First-principles data

| Compound | Symmetry | Method | Result |
|---|---|---|---|
| CaBi2TiO6 | R3 | DFT-r2SCAN | average net Bader charge per Ca atom 1.57 e; average net Bader charge per Bi atom 1.91 e; average net Bader charge per Ti atom 2.31 e; average net Bader charge per O atom -1.29 e |
| Zn<sub>5</sub>Ni<sub>6</sub>Y<sub>3</sub> | Immm, no. 71 | DFT-r2SCAN | average net Bader charge per Y atom 1.66 e; average net Bader charge per Ni atom -0.59 e; average net Bader charge per Zn atom -0.28 e |